* melt-quenched amorphous InGaZnO4 (quench rate 270 K/ps), Ga atom (bonded to 5 O at 1.90 to 2.00 Å), defect-free, quenched sample 8: r²SCAN (remark: such values missed their lab check; a learned potential made the glass) quadrupole coupling C_Q of ⁷¹Ga 16.0 MHz, field-gradient asymmetry η 0.40
* amorphous mixed oxide of indium, gallium and zinc in the atomic proportions 1:2:1, Ga atom (neighbours O at 1.80, 1.85 and 1.86 Å; H at 1.58 Å; nearest metal Zn at 2.98 Å; 1.58 Å from the defect) at an O vacancy holding one H (charge -1; as H on metal; the missing O was bonded to 3 Ga; nearest metals Ga at 1.4 Å, Zn at 2.0 Å, Ga at 2.3 Å, Zn at 3.0 Å and Ga at 3.2 Å): r²SCAN (remark: such values missed their lab check; a learned potential made the glass; metals trap two of the electrons, and in HSE06 such forms are almost never as stable as charge +1) quadrupole coupling C_Q of ⁷¹Ga 9.6 MHz, field-gradient asymmetry η 0.74